DFT results

rev-vdW-DF2 predicts that the reaction TiI2* → TiI* + I* on Si-terminated C54-TiSi2(111) (remark: this method puts whole depositions too far uphill) has a reaction energy at infinite separation of the adsorbed species of 0.15 eV.